At the HSE06 level, the (110) surface plane of Sc$_5$ZrAu$_4$ [#123] (4.7 Å film) shows a WF of 3.55 eV.

According to r2SCAN+D3(BJ), a 2D slab of Ni$_2$AsSe$_2$ [#194] (4 layers) has a WF of 5.35 eV.

According to PBEsol, the (311) surface plane of CaTl$_3$ [#221] (7.2 Å film) has a WF of 3.37 eV.

According to AM05, the (010) surface of Ca3Pd2Sn3 [C2/m] (6.9 Å film) has a WF of 3.27 eV.